DFT results

C4Si in R3m, no. 160 | r²SCAN | volume 7.6 Å³ per atom